First-principles data

Q: What does DD-RSH-CAM give for KTlGeCl5Br (space group Imm2, No. 44) (constrained to the RbTlGeCl5Br lattice)?
A: The calculated energy band gap is 4.14 eV.

Q: What does PBE0 give for Sr2SbBr (space group R-3m, No. 166)?
A: The calculated direct band gap is 2.217 eV.